DFT results

formula, symmetry, method, result
BeCd3SeTe3, "Cm, monoclinic", HSE06, crystallographic density D_x 5.563 g cm⁻³; mean nearest-neighbour distance 2.576 Å; cell length a 16.17 Å; b-axis lattice constant 4.390 Å; lattice parameter c 7.641 Å; lattice parameter β (conventional cell) 117.2 °
Y2Ga4ScAlN8, "Amm2, orthorhombic", HSE06, crystallographic density D_x 5.083 g cm⁻³; mean nearest-neighbour distance 1.985 Å; cell length a 6.822 Å; b-axis lattice constant 6.743 Å; lattice parameter c 9.100 Å; mean Al–neighbor distance (4 nearest neighbors) 1.907 Å